With LDA+U, we obtain for layered perovskite K<sub>2</sub>NiF<sub>4</sub> a net magnetization of 0.00 μB per atom.
Calculations on orthorhombic MnGeO<sub>4</sub> [Cmmm, no. 65] with revPBE yield a net magnetization of 0.00 μB per atom.